Simulation summary

With PBE+D3(BJ), we obtain for VAlAs$_{2}$I$_{2}$ (space group Cm) a distance from arsenic to the closest atom in its first coordination shell of 2.434 Å and a longest As–neighbour distance in the first coordination sphere of 2.613 Å.
Calculations on GaAl2As2P (space group Cm) with DFT (PBE) yield a distance from arsenic to the closest atom in its first coordination shell of 2.468 Å and a longest As–neighbour distance in the first coordination sphere of 2.487 Å.
With DFT (PBEsol), we obtain for AlGa$_{5}$As$_{6}$ (space group Cm) a distance from arsenic to the closest atom in its first coordination shell of 2.458 Å and a longest As–neighbour distance in the first coordination sphere of 2.467 Å.
Calculations on BiY$_{4}$AsO$_{4}$ (space group C2/m) with DFT (PBEsol) yield a distance from arsenic to the closest atom in its first coordination shell of 3.356 Å and a longest As–neighbour distance in the first coordination sphere of 3.810 Å.
Calculations on Al$_{3}$InNAs$_{3}$ (space group Cm) with DFT (PBEsol) yield a distance from arsenic to the closest atom in its first coordination shell of 2.433 Å and a longest As–neighbour distance in the first coordination sphere of 2.652 Å.
Calculations on HgInAsS$_{3}$ (space group Cc) with DFT (PBE) yield a distance from arsenic to the closest atom in its first coordination shell of 2.268 Å and a longest As–neighbour distance in the first coordination sphere of 2.354 Å.
With DFT (PBE), we obtain for WAs$_{2}$ (tungsten diarsenide) (space group C2/m) a distance from arsenic to the closest atom in its first coordination shell of 2.470 Å and a longest As–neighbour distance in the first coordination sphere of 2.985 Å.
With DFT (PBE), we obtain for LaAsTe$_{3}$ (space group P2$_{1}$/m) a distance from arsenic to the closest atom in its first coordination shell of 2.646 Å and a longest As–neighbour distance in the first coordination sphere of 2.657 Å.
Calculations on Ga4AlAsPSb3 (space group Cm) with DFT (PBE) yield a distance from arsenic to the closest atom in its first coordination shell of 2.520 Å and a longest As–neighbour distance in the first coordination sphere of 2.528 Å.
With DFT (r2SCAN), we obtain for In6PAs5 (space group Pm) a distance from arsenic to the closest atom in its first coordination shell of 2.632 Å and a longest As–neighbour distance in the first coordination sphere of 2.656 Å.
With DFT (r2SCAN), we obtain for Al$_{2}$In$_{4}$N$_{4}$AsP (space group Cm) a distance from arsenic to the closest atom in its first coordination shell of 2.363 Å and a longest As–neighbour distance in the first coordination sphere of 2.570 Å.
With DFT (PBEsol), we obtain for AlGaAsP (space group Pm) a distance from arsenic to the closest atom in its first coordination shell of 2.433 Å and a longest As–neighbour distance in the first coordination sphere of 2.441 Å.